Simulation summary

Task: estimate the DFT (r2SCAN) result for brittle cleavage on a (111) plane containing an interstitial hydrogen layer in Rh (Fm-3m) (5.33 H atoms/nm² (1 per 3 primitive surface cells), charge-neutral supercell, cleaved between atomic layers 2.19 Å apart) (remark: r2SCAN probably overstates the clean faces' magnetism).
Answer: decohesion energy for complete rigid separation 3.970 J m⁻²

Task: estimate the optB86b-vdW on r²SCAN geometries result for the Si interstitial in zirconium carbide ZrC (Fm-3m) (remark: not checked against measurements).
Answer: dissolution energy of Si, referenced to bulk Si 5.00 eV

Q: What does DFT (r2SCAN) give for a Ga atom (bonded to 5 O; 3.64 Å from the defect) (the lower in shift of 2 such) at interstitial H (charge +1; as a hydroxyl; nearest metals Ga at 2.4 Å, Ga at 2.4 Å, Ga at 2.8 Å, Zn at 2.9 Å and Ga at 3.0 Å) in a-In–Ga–Zn–O with cation ratio In:Ga:Zn = 1:4:1 (remark: not checked against measurements; a learned potential made the glass; without the cell's charged background, about 0.2 eV higher per unit of positive charge; with the core hole its sign may differ)?
A: The initial-state Ga 1s core-level binding energy shift relative to the Ga average in the defect-free film is -0.50 eV and the defect-induced initial-state shift in the Ga 1s binding energy of the same atom is -0.07 eV.

Q: What does DFT (r2SCAN) give for a Zn atom (bonded to 4 O; 2.87 Å from the defect) at an O vacancy (charge +2; the missing O was bonded to 2 In and 1 Zn; nearest metals In at 2.3 Å, Zn at 2.4 Å, In at 2.6 Å, Zn at 2.9 Å and In at 3.1 Å) in a-In–Ga–Zn–O with cation ratio In:Ga:Zn = 4:1:1 (remark: such values missed their lab check; a learned potential made the glass)?
A: The ⁶⁷Zn NQCC (C_Q) is 10.6 MHz and the asymmetry parameter η of the electric field gradient tensor is 0.20.

Q: What does DFT (r2SCAN) give for a free-standing 0.65 nm diameter [111] nanowire of TaN (Fm-3m) (24 atoms per repeat, as Ta12N12, 300 K, current along the wire) (remark: not checked against measurements; partly reconstructed from the ideal cut; magnetic here, unlike the bulk, perhaps spuriously; functionals differ widely on its moments; another spin state competes; gapped, so only thermal carriers conduct and the value is very unsure)?
A: The ballistic conductance Gb is 0.0081 G₀, the ballistic conductance per unit area is 0.0019 ×10¹⁵ S/m², the ratio of ballistic conductance per cross-sectional area to that of the bulk is 0.0011 and the bulk-normalized conductivity (CRTA, same τ as bulk) is 0.0001.

Q: What does r²SCAN+rVV10 give for a short-circuited Fe(001)/KNbO3(001)/Fe(001) capacitor with a tetragonal P4mm film (17 cation planes thick, ending in NbO2, bcc Fe strained to fit the film, abrupt single-domain model, at the interface that the polarization points away from) (remark: not checked against measurements)?
A: The O(film)–Fe(electrode) contacts per unit interface area is 12.7 per nm², the length of the shortest contact between oxygen in the film and iron in the electrode is 1.96 Å, the interatomic distance averaged over O(film)···Fe(electrode) contacts is 1.96 Å, the Nb(film)–Fe(electrode) contacts per unit interface area is 31.7 per nm², the length of the shortest contact between niobium in the film and iron in the electrode is 2.83 Å and the interatomic distance averaged over Nb(film)···Fe(electrode) contacts is 2.95 Å.

Q: What does PBEsol on HSE06 geometries give for a Ga vacancy next to a Zn atom occupying a Ga lattice site in wurtzite GaN (charge -1, spin 3/2, about C1 symmetry, nucleus: Zn with 4 N at 1.97 to 2.04 Å, part of the defect, 1.97 Å from the atom with the most spin)?
A: The quadrupole coupling constant of ⁶⁷Zn is 11.8 MHz and the ∫(ρ↑ − ρ↓) dV over the atom's Voronoi cell is 0.024 electrons.

Q: What does HSE06-D3(BJ)//r²SCAN+rVV10 give for the etch step HBr(g) → Br (on 1 Al) + H (on 1 O), with the surface's O-Al and O-Al parted (HBr splitting its H-Br bond, starting over Al and O) on amorphous Al2O3 with 7.2 F per nm² (1.11 nm² cell) (remark: not checked against measurements; one patch of a glass that a learned potential made; the surface is metastable, as it has a lower form)?
A: The reactant adsorption energy (negative if bound) is -0.68 eV.

Q: What does ωB97M-V/SMD//B3LYP-D4 give for the first transition state in the aqueous cleavage of the Si-Si bond of SiF3-SiH2BH3⁻ (a cluster model of boron-doped silicon) by water (3 further explicit waters, in pure water, associative path; at this point: Si-O forms and 2 H transfers)?
A: The Wiberg bond index of the Si–Si bond to the leaving group is 0.90, the IAO charge on the central Si atom is 1.61 e, the leaving-silicon IAO charge is 0.22 e and the Wiberg bond index of the forming Si–O bond is 0.51.

Q: What does B2GP-PLYP-D3(BJ)//ωB97X-D3(BJ) give for the gas-phase dissociative ionization NbCl5(py) + e⁻ → NbCl5 + C5H5N⁺ + 2 e⁻ (py: pyridine) (remark: not checked against measurements)?
A: The thermochemical threshold at 0 K is 10.39 eV.

Task: estimate the HISS result for an N dangling bond (backed by two Si and one Ga) with S in place of the N near the interface of Si3N4 on the polar faces of GaN (1.3 Å into the amorphous Si3N4 from interface 1, the Ga face, (0001), of GaN against Si3N4) (remark: one site in one model; not checked against measurements).
Answer: passivation reaction energy (negative if exothermic) exchanging atoms with orthorhombic S8 and N2 molecules (Fermi level at mid-gap of GaN) -0.77 eV

Task: estimate the B3LYP-D4/C-PCM with no outer waters result for [Co(C2H8N2)2(H2O)2]3+ (solvent: water) (octahedral, singlet, ligand bound by 4 amine N; ligand, in any protonation state: ethylenediamine).
Answer: internuclear distance between the most positively charged H and the O bonded to it 0.974 Å, ZPVE 760.5 kJ/mol and Co coordination number 6

Task: estimate the r²SCAN with a full core hole result for an O atom (neighbours Zn at 1.92 Å (which has 4 O), Zn at 1.95 Å (3 O), Zn at 2.04 Å (4 O), Zn at 2.08 Å (4 O); 3.32 Å from the defect) at an O vacancy (charge 0; the missing O was bonded to 1 In and 3 Zn; nearest metals Zn at 1.7 Å, In at 1.8 Å, Zn at 2.1 Å, Zn at 2.2 Å and Zn at 3.2 Å) in amorphous In-Zn oxide (In:Zn = 1:5) (1 eV broadening, energy scale calibrated to ZnO's measured peak) (remark: such values missed their lab check; a learned potential made the glass; includes a lasting rearrangement of the glass).
Answer: rising-edge energy at 0.25 Mb in the O K-edge absorption spectrum 531.69 eV, normalized first moment of the O K-edge XAS spectrum over 528–548 eV 538.54 eV, X-ray absorption peak energy Ep (O K edge, 1st of 2 peaks) 536.1 eV and absorption peak position E_peak at the O K edge (peak 2 of 2) 542.9 eV

Task: estimate the DFT (PBEsol) result for the band of the C-C stretch of CH3 bonded to C (mixed with the N-C stretch of CH3 bonded to N; the 2nd highest in wavenumber of 3 such; 2 modes per cell) at the reacting site after the step Hf(NEtMe)4 → Hf(NEtMe)3* + NEtMe* on bare buckled-dimer Ge(100)-p(2×2) surface (1.3 nm² per periodic cell) (remark: not checked against measurements; another conformer than in r2SCAN+rVV10; the product may have lower forms; rough, from few k-points).
Answer: IR intensity per cell summed over both in-plane directions 9.2 km/mol

Task: estimate the binary-encounter-Bethe (BEB) theory on Hartree-Fock orbitals with an ωB97M-V threshold result for gaseous GaMe2(iPr-amd) (name: (N,N'-diisopropylacetamidinato)dimethylgallium) (remark: not checked against measurements).
Answer: electron energy E_max at peak ionization cross section 76 eV

Q: What does PW6B95-D3(BJ)//ωB97X-D3(BJ) give for the reactant complex of the gas-phase ligand exchange Nb((CH3)3CN)(N(CH3)2)3 + Zn(C2H5)2 → Nb((CH3)3CN)(N(CH3)2)2(C2H5) + Zn(N(CH3)2)(C2H5) (singlet spin state) (remark: not checked against measurements)?
A: The relative enthalpy ΔH at 298 K (isolated reactants taken as zero) is -49.5 kJ/mol.

Q: What does optB86b-vdW on r²SCAN geometries give for Cr interstitial migration in zirconium nitride ZrN (Fm-3m) (remark: not checked against measurements)?
A: The migration barrier in all three dimensions is 0.62 eV and the formation energy of the highest transition state for Cr migration, referenced to bulk Cr is 7.97 eV.

Q: What does rev-vdW-DF2//r²SCAN+rVV10 give for the etch step (*O)3SiF + HCl(g) + H2O(g) → (*O)2SiClF + *OH + H2O(g) (HCl breaking the Si-O back bond, with H2O as the proton's relay) on α-cristobalite SiO2(101) surface with 4.9 single silanols/nm² (A_cell = 1.63 nm²) (remark: r2SCAN+rVV10 missed its lab check on barriers; a higher saddle may lie on the way; a proton is already shared or passed in the adsorbed state)?
A: The energy barrier from the adsorbed reactants to the transition state is 1.84 eV.

Q: What does ωB97M-V//ωB97X-D3(BJ) give for the protolytic ligand substitution of MoF5(g) with (CH3)3CNH2(g) that produces Mo((CH3)3CNH)F4(g) and releases HF(g) (remark: this method missed its lab check on transition metals' reaction enthalpies)?
A: The ΔH of reaction at 298 K is -42.5 kJ/mol, the Gibbs free energy change for the reaction at 100 °C and 1 bar is -26.0 kJ/mol, the Gibbs free energy change for the reaction at 200 °C and 1 bar is -21.7 kJ/mol, the Gibbs free energy change for the reaction at 300 °C and 1 bar is -17.5 kJ/mol and the Gibbs free energy change for the reaction at 400 °C and 1 bar is -13.5 kJ/mol.

Q: What does rev-vdW-DF2 give for H-MoTe2 (one layer) over a polar α-In2Se3-prototype Ga2Te3 monolayer (2×2 on √3×√3 cells, rotated by 30°, the polar layer strained to fit, the polar layer's dipole towards H-MoTe2, which lies on its fourfold side) (remark: not checked against measurements; rough, as the gap is nearly or fully closed)?
A: The valence band offset (H-MoTe2's edge minus the polar layer's) is -0.637 eV, the valence band edge of H-MoTe2 relative to the vacuum below the polar layer is -5.783 eV, the conduction band offset (H-MoTe2's edge minus the polar layer's) is 0.459 eV and the conduction band edge of H-MoTe2 relative to the vacuum below the polar layer is -4.636 eV.

Q: What does r²SCAN+rVV10 give for the etch step (*Si)SiCl3 + H2O(g) → *SiH + SiCl3(OH)(g) (H2O breaking the last Si-Si back bond; once the site has reacted with 2 Cl2) on Cl-terminated Si(100)-(2×1) (one Cl per dimer atom) (A_cell = 1.18 nm²) (remark: this method missed its lab check on barriers; includes the strain of a crowded layer; the saddle covers only part of the step; the saddle may be that of another motion)?
A: The energy barrier from the adsorbed reactants to the transition state is 0.60 eV, the barrier height relative to the separated reactants is 0.40 eV and the largest forward energy span between any two states of the reaction profile, including desorption is 0.60 eV.

Task: estimate the hybrid DFT (HSE06) result for Ti on Mg's site next to interstitial H in MgO (Fm-3m) (charge 0, spin 1/2, about Cs symmetry, nucleus: Mg with 1 H at 1.84 Å and 6 O at 2.09 to 2.26 Å, 2.87 Å from the atom with the most spin, mean of 2 alike) (remark: the isotropic part lacks core polarization).
Answer: ²⁵Mg Fermi contact term a_iso 0.63 MHz and b(²⁵Mg) = (A∥ − a)/2 -0.24 MHz

Task: estimate the hybrid DFT (HSE06) result for a Zr atom occupying an Al lattice site next to a Ti atom occupying an Al lattice site in w-AlN (lowest formation energy configuration for each q) (remark: not checked against measurements).
Answer: relaxation volume in charge state 0 12.7 Å^3, slope of the defect formation energy versus biaxial strain in the (001) plane (tensile positive) for charge state 0 -427 meV/%, strain derivative of the defect formation energy for uniaxial stress along [100] (tensile strain positive), charge state 0, minimum over defect orientations -156 meV/% and dE_f/dε for uniaxial stress ∥ [100] (ε > 0 in tension, q = 0, max. over orientations) -150 meV/%

Q: What does DFT (r2SCAN) give for AlAs (F-43m) with Si on 6.25% of the As sites (1.4×10²¹ cm⁻³) (periodic array of neutral dopants, at the undoped r2SCAN lattice, no spin-orbit coupling) (remark: not checked against measurements)?
A: The E(lowest split CBM level, doped) − E_CBM(undoped) is 0.037 eV, the spectral weight of the lowest sublevel of the split CBM is 67 %, the shift of the second-lowest split CBM level upon doping is 0.134 eV and the spectral weight of the first excited sublevel of the split conduction band minimum (CBM) is 33 %.